First-principles data

Compound & Space group & Theory & Formation energy from the elements [eV atom⁻¹] \\
\hline
Sn2CGe & P3m1, No. 156 & GGA-PBE & 0.69 \\